DFT results

Formula & System & Functional & Remark & Result \\
\hline
AlH3(N(CH3)3) adsorbed on Al/Ni-terminated NiAl(110) precovered with 3.0 Me-amd per nm² & 1.64 nm² cell, Me-amd: N,N'-dimethylacetamidinate & optB88-vdW//rev-vdW-DF2 & the same calculation in rev-vdW-DF2 missed its lab check on clean surfaces & adsorption energy (negative if bound) -0.57 eV \\
RuCp2 adsorbed on Al-terminated RuAl(100) precovered with 2.5 (Cp) per nm² & 1.61 nm² cell & rev-vdW-DF2 & this method missed its lab check on clean surfaces & adsorption energy (negative if bound) -0.64 eV; change in adsorption energy from the clean surface (positive if weaker) -0.10 eV \\
N2O on fluorinated bixbyite In2O3(111) (3.4 bridging F/nm²) & undissociated, 0.56 molecules/nm² & RPBE-D3//r2SCAN+rVV10 & not checked against measurements & adsorption energy (negative if bound) -0.25 eV \\
H2O2 on an initially clean (110) surface of In0.5Ga0.5As & undissociated, 0.69 molecules/nm² & RPBE-D3//r2SCAN+rVV10 & the same calculation in r2SCAN+rVV10 missed its lab check; the alloy is an ordered stand-in; at best metastable, as a reacted form is lower in r2SCAN+rVV10 & adsorption energy (negative if bound) -0.65 eV \\